- C (space group Fd-3m, No. 227), point defect Ce_C, defect charge of +2: DFT (PBEsol) (remark: from a small supercell, whose images affect the defect strongly) distance from Ce to C (the nearest C) 1.86 Å, stretching force constant between Ce and C (the nearest C) 25.1 eV/Å², distance from Ce to C (the 2nd to 4th nearest C) 2.01 Å, stretching force constant between Ce and C (the 2nd to 4th nearest C) 21.3 eV/Å²
- reaction MoCp2* → Mo(Cp)* + (Cp)* on Mo(321): optB88-vdW//rev-vdW-DF2 (remark: the same calculation in rev-vdW-DF2 missed its lab check; the barrier may be too low, as DFT didn't follow the whole path) activation barrier from the adsorbed reactant 0.29 eV